optB86b-vdW run on MgCu2Se2 [R-3m], (11-20) surface, 15.7 Å film finished: calculated minimum direct band gap = 0.406 eV
r2SCAN+D3(BJ) run on TlInCl6 [C2] finished: bulk modulus K = 16 GPa
DFT (PBEsol) run on CoCuSn2 [P-6m2], (11-20) slab, 10.0 Å film finished: magnetic moment per atom = 0.05 Bohr magnetons per atom
r2SCAN meta-GGA run on HgGaSbTe [R3m], Se_Te, 12.5% Se finished: length of lattice vector a = 4.441 angstrom, c lattice constant = 22.19 angstrom, average distance from the dopant site to its 4 nearest neighbors = 2.682 angstrom, relative change in volume per atom = -1.084 %
r2SCAN meta-GGA run on Ga3AlP3Sb [Amm2], neutral Sb-on-Al antisite, 32-atom cell finished: mean outward relaxation of the nearest neighbours around the defect = 0.220 angstrom, maximum atomic displacement in the host lattice = 0.340 angstrom
BEEF-vdW run on Sr4N2BrI [R-3m], V_Sr (q = 0) (site 1 of 2), 32-atom cell finished: net spin magnetic moment per cell = 1.998 Bohr magnetons, largest atomic spin magnetic moment = 0.400 Bohr magnetons
r2SCAN meta-GGA run on TaNbMnRu3 [I4/mmm] finished: electronic density of states near the Fermi level (within about 0.4 eV) = 0.478 states/eV per atom, DOS spin polarization near EF = 10.41 %, largest atomic spin magnetic moment = 4.005 Bohr magnetons, Ta2MnRu3–Nb2MnRu3 mixing energy (P4/mmm endmembers as reference) = -0.067 meV/atom
r2SCAN meta-GGA run on AgZn2Ga [R3m], In substituting for Zn (site 1 of 2), 25% In finished: length of lattice vector a = 2.999 angstrom, c lattice constant = 26.68 angstrom, average distance from the dopant site to its 12 nearest neighbors = 3.050 angstrom, relative change in volume per atom = 9.377 %
HSE12s+SOC run on Bi2AsS [R-3m], (11-20) slab, 4.0 Å film (remark: doubtful: it includes the strain energy of another functional's geometry) finished: γ_surf = 0.19 J m⁻²
DFT-LDA run on Zr3TiO8 [Immm] finished: calculated band gap Eg = 2.50 eV
HSE06 hybrid DFT run on LiSn3BiTe5 [R3m], (11-20) slab, 6.6 Å film finished: γ_surf = 0.35 J m⁻²
HSEsol run on rhombohedral perovskite KNbO3 finished: calculated widest DOS gap near the Fermi level EF = 3.623 eV, calculated energy gap between occupied and unoccupied states = 3.623 eV